DFT results

DFT-PBEsol predicts that the band of the O-H stretch of OH bonded to Hf (the lower in wavenumber of 2 such; one mode per cell) at the reacting site after the step Hf-O-H* + Ti(OMe)4 → Hf-O-Ti(OMe)3* + MeOH (earlier: HfCl4 binds at O-H and loses Cl as HCl, then H2O replaces the grafted group's Cl with OH, releasing HCl (three times)) on α-cristobalite SiO$_{2}$(101) surface with 4.9 single silanol groups per nm² (cell area 1.6 nm²) (remark: the product may have lower forms) has a mean length of the stretching bonds of 0.972 Å.